r2SCAN+U gives Ag2Cu2F7 (silver copper fluoride) [C2/m, monoclinic] an Ag 4d orbital occupancy per atom of 9.6, a band center ε_4d − EF of occupied Ag states of -1.82 eV, a Cu 3d orbital occupancy per atom of 9.1, a band center ε_3d − EF of occupied Cu states of -3.45 eV, a F 2p orbital occupancy per atom of 5.7 and a band center ε_2p − EF of occupied F states of -3.91 eV. DFT (r2SCAN) gives ZrTi2Se4 [C2/m] a Zr 4d orbital occupancy per atom of 2.9, a Ti 3d orbital occupancy per atom of 2.8, a band center ε_3d − EF of occupied Ti states of -2.43 eV, a Se 4p orbital occupancy per atom of 4.6 and a band center ε_4p − EF of occupied Se states of -4.23 eV. r2SCAN+rVV10 predicts that InZr4S8 (indium zirconium sulfide) [R-3m, rhombohedral] has an In 5s orbital occupancy per atom of 1.7, a band center ε_5s − EF of occupied In states of -3.66 eV, an In 5p orbital occupancy per atom of 1.0, a Zr 4d orbital occupancy per atom of 2.7, a S 3p orbital occupancy per atom of 4.6 and a band center ε_3p − EF of occupied S states of -3.92 eV. DFT (r2SCAN) gives Hf2GeSi [P2_1/m, monoclinic] a Si 3p orbital occupancy per atom of 2.9 and a band center ε_3p − EF of occupied Si states of -4.16 eV. DFT (r2SCAN) predicts that intermetallic La2Rh3AuGa4 [P-4m2, tetragonal] has an Au 5d orbital occupancy per atom of 9.5, a band center ε_5d − EF of occupied Au states of -5.44 eV, a Ga 4s orbital occupancy per atom of 1.2, a band center ε_4s − EF of occupied Ga states of -6.84 eV, a Ga 4p orbital occupancy per atom of 2.0 and a band center ε_4p − EF of occupied Ga states of -3.00 eV. r2SCAN+rVV10 gives C18H16CdN14O2 [P-1, triclinic] a Cd 4d orbital occupancy per atom of 10, a VBM-referenced center of mass of the occupied Cd 4d partial DOS of -6.38 eV, a C 2p orbital occupancy per atom of 2.7, a VBM-referenced center of mass of the occupied C 2p partial DOS of -4.99 eV, an O 2p orbital occupancy per atom of 5.1 and a VBM-referenced center of mass of the occupied O 2p partial DOS of -3.98 eV. DFT (r2SCAN) gives Cs8HfMo6O24 (cesium hafnium molybdenum oxide) [C2/m, monoclinic] a Cs 5p orbital occupancy per atom of 5.9, a VBM-referenced center of mass of the occupied Cs 5p partial DOS of -5.81 eV, a Hf 5d orbital occupancy per atom of 1.6, a VBM-referenced center of mass of the occupied Hf 5d partial DOS of -3.06 eV, a Mo 4d orbital occupancy per atom of 3.5 and a VBM-referenced center of mass of the occupied Mo 4d partial DOS of -3.16 eV. DFT (r2SCAN) gives intermetallic Sc2Co3Al [P6_3/mmc, hexagonal] a Sc 3d orbital occupancy per atom of 1.9, a band center ε_3d − EF of occupied Sc states of -2.04 eV, a Co 3d orbital occupancy per atom of 7.8, a band center ε_3d − EF of occupied Co states of -2.61 eV, an Al 3p orbital occupancy per atom of 2.8 and a band center ε_3p − EF of occupied Al states of -2.94 eV. r2SCAN+rVV10 predicts that BiIn3S6 [P21/m] has a S 3p orbital occupancy per atom of 4.6 and a VBM-referenced center of mass of the occupied S 3p partial DOS of -2.16 eV. DFT (r2SCAN) gives V6P2N [C2/m] a V 3d orbital occupancy per atom of 3.9, a band center ε_3d − EF of occupied V states of -2.27 eV, a P 3p orbital occupancy per atom of 3.7, a band center ε_3p − EF of occupied P states of -5.16 eV, a N 2p orbital occupancy per atom of 4.1 and a band center ε_2p − EF of occupied N states of -6.29 eV. DFT (r2SCAN) predicts that intermetallic La3PdPt3 [Imm2, orthorhombic] has a Pt 5d orbital occupancy per atom of 9.0 and a band center ε_5d − EF of occupied Pt states of -3.26 eV. r2SCAN+rVV10 gives AgBiIn4Se8 (silver bismuth indium selenide) [R3m, rhombohedral] an Ag 4d orbital occupancy per atom of 9.8, a band center ε_4d − EF of occupied Ag states of -3.27 eV, a Bi 6s orbital occupancy per atom of 2.0, a band center ε_6s − EF of occupied Bi states of -9.87 eV, a Bi 6p orbital occupancy per atom of 2.3 and an In 5s orbital occupancy per atom of 1.0. DFT (r2SCAN) predicts that Sc4MnPt5 [P4/mmm] has a Sc 3d orbital occupancy per atom of 1.8, a band center ε_3d − EF of occupied Sc states of -3.08 eV, a Mn 3d orbital occupancy per atom of 5.4, a band center ε_3d − EF of occupied Mn states of -3.36 eV, a Pt 5d orbital occupancy per atom of 9.0 and a band center ε_5d − EF of occupied Pt states of -3.74 eV. r2SCAN+rVV10 predicts that C12H14Cl2N2OS [P-1, triclinic] has a C 2p orbital occupancy per atom of 2.7, a VBM-referenced center of mass of the occupied C 2p partial DOS of -5.13 eV, a H 1s orbital occupancy per atom of 0.6, a VBM-referenced center of mass of the occupied H 1s partial DOS of -5.35 eV, an O 2p orbital occupancy per atom of 4.6 and a VBM-referenced center of mass of the occupied O 2p partial DOS of -3.96 eV. r2SCAN+U gives Ca3Cr2O8 (calcium chromium oxide) [C2, monoclinic] a Cr 3d orbital occupancy per atom of 3.9, a VBM-referenced center of mass of the occupied Cr 3d partial DOS of -5.05 eV, an O 2p orbital occupancy per atom of 5.0 and a VBM-referenced center of mass of the occupied O 2p partial DOS of -4.10 eV. r2SCAN+rVV10 predicts that C17H11Cl2CuN3 [P-1] has a H 1s orbital occupancy per atom of 0.7, a VBM-referenced center of mass of the occupied H 1s partial DOS of -6.24 eV, a Cl 3p orbital occupancy per atom of 5.7 and a VBM-referenced center of mass of the occupied Cl 3p partial DOS of -1.32 eV.